Calculated properties

Q: What does r2SCAN+rVV10 give for La7HgBr12 (space group R-3)?
A: The magnetic transition temperature (MFA) is 74 K, the Curie-Weiss temperature θCW is -74 K and the total magnon bandwidth W_mag is 19 meV.

Q: What does r2SCAN give for SrPd4F12 (space group Im-3)?
A: The average Bader volume per Sr atom is 15.3 Å3, the average Bader volume per Pd atom is 13.8 Å3 and the average Bader volume per F atom is 14.2 Å3.

Q: What does r2SCAN give for HfTiCuZn (space group F-43m)?
A: The average Bader charge of Hf is 1.27 e, the average Bader charge of Ti is 1.12 e, the average Bader charge of Cu is -1.24 e and the average Bader charge of Zn is -1.14 e.

Q: What does r2SCAN give for CaMo2Ge2C (space group P4/mmm)?
A: The dNN(Mo–C) is 2.10 Å, the smallest germanium–germanium separation d_min is 2.46 Å and the dNN(Ca–C) is 2.83 Å.